We ran DFT-PBEsol on a (100)-oriented surface of tetragonal SnSi$_2$ in I4$_1$/amd, #141 (4.1-Å-thick slab passivated with hydrogen) and found that its computed smallest direct gap is 1.233 eV.

We ran rVV10 on a nanosheet of rhombohedral lead dibromide (PbBr$_2$) in R$\bar{3}$m, #166 (2 monolayers) and found that its cleavage energy is 0.2 J/m2.

We ran DFT-PBE on a (001)-oriented surface of cubic manganese ditelluride (MnTe$_2$) in Fd$\bar{3}$m, #227 (d$_{slab}$ = 10.9 Å) and found that its net moment is 1.0 μB/atom.

When orthorhombic Mn$_2$Co$_2$N in Cmmm, #65 is calculated with DFT (LDA), the density of states within about 0.4 eV of the Fermi level is 1.026 states/eV per atom, the spin polarisation near the Fermi level is 13.12 % and the largest spin moment on one atom is 2.157 μB.

When a (001)-oriented surface of orthorhombic barium cuprate (BaCuO$_2$) in Cmcm, #63 (d$_{slab}$ = 4.0 Å) is calculated with DFT-PBEsol, the ionization energy is 3.9 eV.

When Mg2GeSe4 in C2 is calculated with DFT-PBE, the computed band gap is 1.5 eV. In experiments on Mg2GeSe4 (orthorhombic, Pnma), the band gap is 2.02 eV (single crystal).

We ran optB86b-vdW on tetragonal hafnium dioxide (HfO$_2$) in P4$_2$/nmc, #137 ((001) biaxial strain, ε$_∥$ = -3%) and found that its computed widest gap near the Fermi level is 4.517 eV and its computed gap between filled and empty levels is 4.517 eV. Experimentally, unstrained HfO2 (phase not stated) has a band gap of 5.9 eV.

When a Zn atom occupying an Au lattice site in B2 MgAu (1 in every 16 substituted) is calculated with DFT-PBE, the density of states within about 0.4 eV of the Fermi level is 0.296 states/eV per atom.

When the (11-20) surface of TaWN2 in P-6m2 (8.7 Å film) is calculated with DFT-PBE, the density of states within about 0.2 eV of the Fermi level is 0.347 states/eV per atom.

When a neutral vacancy on the Al sublattice in trigonal ScGa$_2$AlN$_4$ in P3m1, #156 (32-atom supercell, elemental reference states) is calculated with DFT-PBE (remark: doubtful), the defect formation energy is 8.7 eV.

When the (001) surface of KF in Fm-3m (10.8 Å film) is calculated with PBE0@PBE, the ionization energy is 8.2 eV. Measurements on KF (Fm-3m) find an ionisation energy of 10.44 eV (photoelectric threshold).

We ran HSE06@PBE on a (11$\bar{2}$0)-oriented surface of trigonal MgCdZn$_2$S$_4$ in P3m1, #156 (d$_{slab}$ = 5.9 Å) and found that its ionization energy is 6.9 eV.

We ran DFT-PBEsol on hexagonal ZrMoCS in P$\bar{6}$m2, #187 and found that its lattice constant a is 3.309 Å and its lattice constant c is 11.59 Å.

When monoclinic Mg$_2$Zn$_6$S$_6$SeTe in Cm, #8 is calculated with DFT-PBE, the energy of formation is -0.8 eV/atom.

We ran SevenNet-0 (machine-learned potential) on BiKF6 in P42/mcm and found that its energy of formation is -2.2 eV/atom.

We ran DFT-PBEsol on a (111)-oriented surface of cubic cobalt metal (Co) in Fm$\bar{3}$m, #225 (d$_{slab}$ = 16.0 Å) and found that its work function is 5.2 eV. Measurements on Co (fcc, Fm-3m) find a work function of 5 eV.